DFT results

According to HSE06, a substitutional Bi impurity in diamond cubic Si has a net spin moment (charge +1) of 0 μB and a net spin moment (charge 0) of 1 μB.
According to HSE06, interstitial H in Ag3Cu3P2S8 in P1 has a transition level above valence band (+1/-1) of 1.29 eV and a transition level below conduction band (+1/-1) of 1.05 eV.
At the r²SCAN with HSE06 band edges level, O vacancy in zircon-type ScPO4 in I41/amd shows a transition level above valence band (+2/0) of 2.85 eV and a transition level below conduction band (+2/0) of 3.85 eV.
At the r²SCAN+U level, Ti and V on each other's sites in TiVO4 in C2/m (charge: 0) shows an energy to exchange two nearby atoms of 0.09 eV.
According to r²SCAN+rVV10, SrSbSe2F in P4/nmm has an exfoliation energy of 29.1 meV/Å², an exfoliation energy of 49 meV/atom, a layer ionisation energy of 4.91 eV and a layer electron affinity of 4.80 eV.
At the r²SCAN with HSE06 band edges level, an O interstitial in Na2BeSiO4 in P2_1/c shows a zero phonon line (hole capture at charge -1) of 3.69 eV, a relaxation energy (hole capture at charge -1) of 2.25 eV, a mean phonon energy (hole capture at charge -1) of 44 meV, a lower bound on the Huang Rhys factor (hole capture at charge -1) of 51.8, a classical barrier to nonradiative capture (hole capture at charge -1) of 0.23 eV and an emission peak if radiative (hole capture at charge -1) of 1.44 eV.
According to DD-RSH-CAM, the S vacancy in MgIn2S4 in Fd-3m (remark: further charges may be stable) has a transition level above valence band (+2/0) of 2.39 eV and a transition level below conduction band (+2/0) of 0.94 eV.
At the r²SCAN level, the (-212) surface plane of Pd13B2 in P-1 (Pd13B2 termination above Pd13B2) shows an outer atoms move out from slab middle (B) of 0.00 Å.
According to r²SCAN with HSE06 band edges, a F interstitial in BaTiF6 in R-3m (in the growth that favours it most) has a formation energy with Fermi level in mid gap of 1.46 eV.
According to r²SCAN with HSE06 band edges, a N-on-O antisite in SrC2O2N2 in R3c (site 18b at 0.14 0.43 0.81) has a transition level above valence band (+1/0) of 0.65 eV, a transition level below conduction band (+1/0) of 4.73 eV, a transition level above valence band (0/-1) of 2.43 eV and a transition level below conduction band (0/-1) of 2.95 eV.
At the r²SCAN with HSE06 band edges level, Ni substituting for Zn in ZnGa2GeN4 in I-42m (in equilibrium with the phases into which the crystal would decompose) (remark: further charges may be stable) shows a formation energy with Fermi level in mid gap of 2.66 eV.
According to r²SCAN with HSE06 band edges, Ag vacancy in AgAsTeO6 in P-31c (in equilibrium with the phases into which the crystal would decompose) (remark: further charges may be stable) has a formation energy with Fermi level at valence band top (charge -1) of 2.12 eV.
At the HSE06 level, a S interstitial in Cd4SeS3 in Pmn2_1 shows a transition level above valence band (+2/+1) of 0.44 eV, a transition level below conduction band (+2/+1) of 1.60 eV, a transition level above valence band (+1/0) of 0.50 eV and a transition level below conduction band (+1/0) of 1.54 eV.
At the HSE06 level, Y on Ge's site next to interstitial H in α-quartz GeO2 in P3121 (remark: Y_Ge can rearrange into a lower defect) shows a binding energy (positive if they attract) (Y_Ge(0) + H_i(+1) → Y_Ge–H_i(+1)) of 1.06 eV and a binding energy (positive if they attract) (Y_Ge(-1) + H_i(+1) → Y_Ge–H_i(0)) of 1.55 eV.
At the r²SCAN with HSE06 band edges level, Zr vacancy in Mg4ZrN4 in P-1 (in the growth that favours it most) (remark: further charges may be stable) shows a formation energy with Fermi level at valence band top (charge -2) of 9.90 eV, a formation energy with Fermi level at valence band top (charge -3) of 11.55 eV and a formation energy with Fermi level at valence band top (charge -4) of 13.95 eV.
At the r²SCAN+rVV10 with HSE06 band edges level, Zr substituting for Sc in ScI3 in R-3 shows a unpaired electrons (charge +1) of 0.00, a unpaired electrons (charge 0) of 1 and a unpaired electrons (charge -1) of 2.
According to r²SCAN+rVV10 with HSE06 band edges, interstitial Te in defect chalcopyrite ZnGa2Te4 in I-4 (remark: further charges may be stable) has a transition level above valence band (+2/0) of 0.26 eV, a transition level below conduction band (+2/0) of 1.54 eV, a transition level above valence band (0/-1) of 1.53 eV and a transition level below conduction band (0/-1) of 0.28 eV.
At the r²SCAN level, the (111) surface plane of HfSb in P2_13 (Hf termination above 3 Sb) shows a work function of 3.93 eV.
At the r²SCAN level, a random alloy of Mg0.5Ca0.5CN2 in R-3m shows a mixing energy of 21.0 meV/atom, an interaction parameter of 0.335 eV per shared site, a density of 2.39 g/cm³ and a volume above Vegard's law of -0.3 %.
At the r²SCAN level, the (110) surface plane of TaH2 in Fm-3m (TaH2 termination above TaH2) shows an outer atoms move out from slab middle (Ta) of -0.28 Å and an outer atoms move out from slab middle (H) of 0.15 Å.
According to r²SCAN, a chemically disordered alloy of CaSn0.767Ge0.233 in Cmcm has a mixing energy of 14.5 meV/atom, an interaction parameter of 0.162 eV per shared site, a density of 4.24 g/cm³ and a volume above Vegard's law of 0.3 %.
At the r²SCAN level, Ga2Al4O9 in P-3c1 shows an energy above hull of 14 meV/atom, a cohesive energy of 5.93 eV/atom and a density of 4.88 g/cm³.
According to r²SCAN with HSE06 band edges, Se on Cl's site in NdOCl in P4/nmm (remark: 4f levels left out) has a transition level above valence band (0/-1) of 2.01 eV and a transition level below conduction band (0/-1) of 4.06 eV.
At the r²SCAN level, the (31-1) surface plane of KTlO in C2/m (KTlO termination above KTlO) shows a surface energy of 0.23 J/m².